First-principles data

Calculations on Cs2K2Mg4Sb3As [I4mm] with r2SCAN meta-GGA yield a cell volume per atom of 34 Å^3/atom.
Calculations on CrHf2B6 [P6/mmm] with HSE06 hybrid DFT yield a density of states N(E) averaged over approximately EF ± 0.2 eV of 0.129 states/eV per atom, a spin polarization near EF of 36.54 % and a maximum site-projected spin moment of 2.705 Bohr magnetons.
With SevenNet-l3i5 (machine-learned potential), we obtain for a neutral H interstitial in FeIr2 [P21/m] (24-atom cell, Ir-rich) (remark: doubtful: it relaxed to a cell whose proportions differ from the given one's by over 8%) a formation energy of 0.4 eV.
With GGA-PBEsol, we obtain for a neutral interstitial N atom in Pt9TiHf2 [P4/mmm] (24-atom cell) a density of states N(E) averaged over approximately EF ± 0.4 eV of 0.390 states/eV per atom.
Calculations on a film with its surfaces parallel to the (11-20) planes of BeK2Rb2As2 (about 8 Å thick (on the ordered crystal's own axes), with Fe for the outermost Be) with SOGGA yield an electron affinity of 2.4 eV.
Calculations on neutral Mo on the Ta site (site 2 of 3) in Mo3Ta3Hf2C8 [P1] (32-atom cell, from the pure elements) with DFT-LDA (remark: doubtful: it includes the strain energy of another functional's geometry) yield a formation energy of 1.6 eV.
Calculations on a neutral interstitial H atom in AlPtRuMo5 [Pmm2] (32-atom cell, from the pure elements) with HSE06 hybrid DFT (remark: doubtful: it includes the strain energy of another functional's geometry) yield a formation energy of 0.5 eV.
Calculations on a (11-20) slab of In5N3P2 [R3m] (7.5 Å film) with r2SCAN meta-GGA yield an electron affinity of 4.6 eV.
With r2SCAN+D4+SOC, we obtain for the neutral As self-interstitial in In7PAs4Sb2 [P1] (28-atom cell, from the pure elements) (remark: doubtful: it includes the strain energy of another functional's geometry) a formation energy of 2.8 eV.
Calculations on a (110) slab of Cu3TlSe2 [C2/m] (11.1 Å film) with r2SCAN+SOC (remark: doubtful: it includes the strain energy of another functional's geometry) yield a surface energy σ of 0.3 J m-2.
With GGA-PBEsol, we obtain for a film with its surfaces parallel to the (10-10) planes of ZnMo2 (about 12 Å thick ({211} on the underlying cubic axes), with Nb for the outermost Mo) a mean nearest-neighbour (NN) spacing of 2.572 Å, a vertical height h between the lowest and highest atoms of 9.955 Å and a minimum distance d_min from a substitution site to any atom in the rest of the slab of 2.525 Å.
With r2SCAN+D3(BJ)-ATM, we obtain for a (010) slab of Al2O3 (aluminum oxide) [C2/c] (5.7 Å film) a surface energy σ of 1.9 J m-2. Experiment gives Al2O3 (phase not stated) a mean surface energy of 0.905 J/m² (face).
With r2SCAN meta-GGA, we obtain for a neutral S vacancy (site 1 of 2) in a sheet of SnTiHfS6 (36-atom cell) an ionisation energy of 6.3 eV.
Calculations on a (11-20) slab of SnAlMn4C2 [P-6m2] (7.3 Å film) with GGA-PBEsol (remark: not the ground state) yield a density of states N(E) averaged over approximately EF ± 0.2 eV of 0.692 states/eV per atom, a spin polarization near EF of -22.09 % and a maximum site-projected spin moment of 2.310 Bohr magnetons.
Calculations on InSb3S6 [Cmc21] with r2SCAN+D3(BJ) yield a cell volume per atom of 26 Å^3/atom.
With r2SCAN+D3(BJ), we obtain for a (001) slab of Nb2Ti3 [I4/mmm] (21.8 Å film) a work function Φ of 3.4 eV.
With GGA-PBEsol, we obtain for a (110) slab of Au5Ti3 [P4/mmm] (12.0 Å film) a density of states N(E) averaged over approximately EF ± 0.2 eV of 0.893 states/eV per atom, a spin polarization near EF of 3.28 % and a maximum site-projected spin moment of 0.725 Bohr magnetons.
With HSE06 hybrid DFT, we obtain for GdNi4Ge [Cmmm] a density of states N(E) averaged over approximately EF ± 0.4 eV of 0.405 states/eV per atom, a spin polarization near EF of 6.31 % and a maximum site-projected spin moment of 7.158 Bohr magnetons.
With optPBE-vdW, we obtain for TaMo3 [Immm] a density of states N(E) averaged over approximately EF ± 0.4 eV of 0.532 states/eV per atom.
Calculations on a neutral O vacancy (4-fold site) in SrMgS2O8 [R-3] (48-atom cell) with PBE0-1/3 yield a calculated widest gap in the density of states around EF of 8.106 eV and a calculated energy gap between occupied and unoccupied states of 8.106 eV.
Calculations on CuSbTe [Pnma] with GGA-PBEsol yield a bulk modulus K of 53 GPa.
With WC, we obtain for a (001) slab of MoNbSi [Pnma] (16.1 Å film) a density of states N(E) averaged over approximately EF ± 0.2 eV of 0.812 states/eV per atom.
Calculations on a neutral Ba vacancy in Ba2YAg3Bi4 [P-4m2] (30-atom cell) with r2SCAN meta-GGA yield a mean radial shift ⟨Δr⟩ of the defect's first neighbours (negative if inward) of -0.009 Å and a maximum host-atom displacement Δr_max of 0.104 Å.
With r2SCAN+SOC, we obtain for a (100) slab of In3Zn2 [P4/mbm] (3.6 Å film) a calculated bandgap energy of 0.0 eV.